DFT results

| compound | space group | theory | volume per atom [Å³/atom] |
|---|---|---|---|
| monoclinic Fe2 Li5 O7 | C2/c, monoclinic | r2SCAN+U | 8.3 |
| CoBeB | Cmcm | r2SCAN | 7.4 |